Formula; Symmetry; Method; Result
Sc2Cu2Ge3 (scandium copper germanide); #63; r²SCAN; "Sc 3d partial density of states at the Fermi level per eV per Sc atom 0.51; Cu 3d partial density of states at the Fermi level per eV per Cu atom 0.070; Ge 4s partial density of states at the Fermi level per eV per Ge atom 0.015; Ge 4p partial density of states at the Fermi level per eV per Ge atom 0.16"
Ra3Bi2MgO9 (radium bismuth magnesium oxide); #164; r²SCAN; "Bader volume averaged over Ra sites 25.1 Å^3; Bader volume averaged over Bi sites 12.3 Å^3; Bader volume averaged over Mg sites 4.9 Å^3; Bader volume averaged over O sites 14.0 Å^3"